1. Bi1 Sb1 Te3 (Pmn21), 2D form, 1 ML: DFT-LDA reciprocal of the direction-averaged inverse hole effective mass 0.590 m₀
2. Al3 Ga1 Ge4 Se4 (Pm): r2SCAN+D3(BJ) reciprocal of the direction-averaged inverse hole effective mass 0.195 m₀, Voigt–Reuss–Hill shear modulus 23.08 GPa, Hill-averaged Young's modulus 57.39 GPa, energy of mixing ΔE_mix (reference states: GaGeSe and AlGeSe, both in space group R-3m) -2.067 meV per atom, VRH Poisson's ratio 0.243
3. BeAg2SiTe4 (I-4): DFT (PBEsol) reciprocal of the direction-averaged inverse hole effective mass 0.205 m₀, Voigt–Reuss–Hill shear modulus 20.96 GPa, Hill-averaged Young's modulus 55.63 GPa, elastic modulus C11 74.58 GPa, elastic modulus C12 44.66 GPa, elastic modulus C13 44.76 GPa
4. Al2 Ga3 In1 N6 (P31m): r2SCAN meta-GGA reciprocal of the direction-averaged inverse hole effective mass 0.529 m₀
5. Ag2 Cl3 Na1 (I4/mmm): AM05 reciprocal of the direction-averaged inverse hole effective mass 0.770 m₀
6. Cd2 Mg2 S3 Te1 (Cm): HSE06 hybrid DFT (remark: doubtful) reciprocal of the direction-averaged inverse hole effective mass 0.475 m₀
7. Al3 Ga1 P2 Sb2 (Cm): DFT (PBEsol) reciprocal of the direction-averaged inverse hole effective mass 0.188 m₀, Voigt–Reuss–Hill shear modulus 36.37 GPa, Hill-averaged Young's modulus 92.18 GPa, Γ-point frequency of the computational cell's topmost phonon branch 412.3 cm-1, VRH Poisson's ratio 0.267, empirical-model Hv 5.493 GPa
8. H1 I2 Y1 (R3m): HISS+SOC reciprocal of the direction-averaged inverse hole effective mass 2.096 m₀
9. Mg2GaBiN4 (Pmc21): GLLB-SC reciprocal of the direction-averaged inverse hole effective mass 0.842 m₀
10. H1 Mg2 N1 (Fd-3m): optB88-vdW (remark: doubtful) reciprocal of the direction-averaged inverse hole effective mass 1.113 m₀
11. CsSrCaO6I (R3): DFT (PBEsol) (remark: doubtful: two programs disagree under PBEsol) reciprocal of the direction-averaged inverse hole effective mass 3.452 m₀
12. CuTeSeCl (P21/c), sheet, 3 layers: r2SCAN+D3(BJ) reciprocal of the direction-averaged inverse hole effective mass 0.882 m₀
13. BaMgAsH (P4/nmm): DFT (PBEsol) reciprocal of the direction-averaged inverse hole effective mass 0.408 m₀, Voigt–Reuss–Hill shear modulus 26.09 GPa, Hill-averaged Young's modulus 63.94 GPa, elastic modulus C11 94.59 GPa, elastic modulus C12 15.00 GPa
14. Al1 Bi4 Ga3 O12 (P2): r2SCAN meta-GGA reciprocal of the direction-averaged inverse hole effective mass 1.346 m₀, energy of mixing ΔE_mix (reference states: BiGaO3 and BiAlO3, both in space group Pcca) 1.842 meV per atom
15. Mo2 S7 Se3 W3 (Cm): optB88-vdW reciprocal of the direction-averaged inverse hole effective mass 0.767 m₀
16. Bi4 O3 S3 (Cc): MVS reciprocal of the direction-averaged inverse hole effective mass 1.024 m₀